Computed values

r2SCAN+rVV10 shifted to the HSE06 gap run on orthorhombic potassium hafnium sulfide (K₂HfS₃) (Cmcm, no. 63) finished: computed onset above band gap = 0.10 eV, onset of direct absorption at 10 per μm = 3.09 eV, direct absorption at 589 nm = 0.00 per μm, efficiency of an ideal solar cell 0.5 μm thick by direct absorption = 7.3 %
DFT (r2SCAN) run on orthorhombic Sr-Pt-In compound Sr₃Pt₄In₄ (Immm, no. 71) finished: mean Bader basin volume (Sr) = 18.4 Å³, mean Bader basin volume (Pt) = 29.9 Å³, mean Bader basin volume (In) = 21.3 Å³
r2SCAN+rVV10 run on monoclinic barium tin antimonide (Ba₃Sn₂Sb₂) (C2/m, no. 12) finished: electrons per atom (filled shells, Ba 5p) = 6.0, band centre from the valence band top (filled shells, Ba 5p) = -14.03 eV, electrons per atom (filled shells, Sn 5s) = 1.6, band centre from the valence band top (filled shells, Sn 5s) = -7.50 eV, electrons per atom (filled shells, Sn 5p) = 3.1, electrons per atom (filled shells, Sb 5s) = 1.7
r2SCAN+rVV10 run on orthorhombic lanthanum gold indium telluride (La₂AuInTe₅) (Cmc2₁, no. 36) finished: energy above hull = 61 meV/atom, cohesive energy = 4.18 eV/atom, density = 7.09 g/cm³, formation energy with spin-orbit coupling = -1.127 eV/atom
hybrid DFT (HSE06) run on monoclinic cobalt scandium telluride (CoSc₆Te₅) (C2/m, no. 12) finished: sizes of the largest moments within atomic spheres (Co) = 1.23 μB, sizes of the largest moments within atomic spheres (Sc) = 0.16 μB
hybrid DFT (HSE06) run on monoclinic C₆H₄Cl₂N₂O (C2/c, no. 15) finished: computed least direct gap = 4.09 eV, computed band gap with spin-orbit coupling = 3.84 eV
r2SCAN+U run on cubic strontium titanium tantalum oxide (Sr₄Ti₃TaO₁₂) (Im3̄m, no. 229) finished: states at the Fermi level = 0.15 per eV per atom
DFT (r2SCAN) run on orthorhombic Y₃PS₂ (Immm, no. 71) finished: bulk modulus = 94 GPa
DFT (r2SCAN) run on tetragonal barium platinum silicide (BaPt₂Si₄) (I4/mmm, no. 139) finished: states at the Fermi level per eV per atom of its element (Ba 5d) = 0.41, states at the Fermi level per eV per atom of its element (Pt 5d) = 0.31, states at the Fermi level per eV per atom of its element (Si 3p) = 0.41
r2SCAN+rVV10 run on monoclinic C₅H₇AgO₂ (P2₁/c, no. 14) finished: hole mass (along c) = 2.0 m_e, hole mass (along b) = 3.1 m_e
r2SCAN+rVV10 run on GaRhSe3 (Pnma) finished: mean Bader basin volume (Ga) = 14.7 Å³, mean Bader basin volume (Rh) = 15.7 Å³, mean Bader basin volume (Se) = 28.6 Å³
hybrid DFT (HSE06) run on TlInO2 (R-3m) finished: computed band gap = 1.36 eV